First-principles data

According to PET-OMat-S (machine-learned potential), Ta₂NbV₂C₅ (I4/mmm) has an incompressibility of 294 GPa.
According to r2SCAN+rVV10, a neutral In vacancy (site 2 of 3) in Sc2RhIn8 (P4/mmm) (33-atom cell) has a density of electronic states g(E) within roughly 0.4 eV on either side of the Fermi level of 0.381 states/eV per atom.
According to GGA-PBEsol, Bi₂Mg₄Ba₄SbAsH₄ (Pm) (remark: doubtful) has a CBM effective mass of 0.32 m_e.
At the r2SCAN+rVV10 level, Mn-site Fe in Cu₂NiMn (I4/mmm) (1/9 substitution) shows a substitutional energy of 0.57 eV.
According to r²SCAN, Ga-site Li in GaCoMn₂ (F4̄3m) (1/8 substitution) has a density of electronic states g(E) within roughly 0.4 eV on either side of the Fermi level of 0.574 states/eV per atom, a spin polarisation in the vicinity of the Fermi level of -13.05 %, a total magnetic moment per cell of 62.22 Bohr magnetons and a highest spin magnetic moment among all atomic sites of 3.641 Bohr magnetons.
At the r²SCAN level, a neutral vacant Si site in Pd₃Mg₂Si (R3̄m) (24-atom simulation cell, with respect to the elemental phases) shows a defect formation enthalpy ΔHf of 2.43 eV.
According to mBEEF, Au substituting for Ru (next to 6 Ru and 8 Ti) in ScTi2Ru3 (P4/mmm) (1 in 12) (remark: doubtful: it includes the strain energy of another functional's geometry) has a substitutional energy of 0.50 eV.
At the GGA-PBEsol level, a neutral Si vacancy in Sr3Pd7Si2 (C2/m) (36-atom cell) shows a density of electronic states g(E) within roughly 0.4 eV on either side of the Fermi level of 0.370 states/eV per atom.
According to MS0, Pb10TeSSe8 (P-1) has a calculated band gap Eg of 0.53 eV.
According to vdW-DF2, the (11-20) surface of SrAuP (P-6m2) (6.4 Å film) (remark: doubtful: it includes the strain energy of another functional's geometry) has a surface energy σ of 0.81 J/m².
At the r²SCAN level, a neutral vacant Mg site (site 2 of 3) in Ga₃Zr₂Mg₃ (Pmmm) (32-atom simulation cell, with respect to the elemental phases) shows a defect formation enthalpy ΔHf of 1.20 eV.
At the r²SCAN level, Ag₃YLa₂Mg₃ (Amm2) shows a ΔEf of -0.28 eV/atom.
At the PBEsol+DMFT level, HfVBr6 (P-31m) shows a largest local d moment surviving at long times in the paramagnet of 2.937 Bohr magnetons and a largest instantaneous d-shell moment m_inst of 3.061 Bohr magnetons.
At the HSE level, Si-site As in RhTi₂Si₂ (P4/mbm) (1/12 substitution) shows a substitutional energy of 0.34 eV.
At the GGA-PBEsol level, a (101̄0) slab of Zn₂AgAu₂Ca (P3̄m1) (7.7 Å slab) shows a work function Φ of 4.49 eV.
According to MACE-MPA-0 (machine-learned potential), Sn-site Pb (3-fold site) in SnSTe (R3m) (1/8 substitution) has a substitutional energy of 0.33 eV.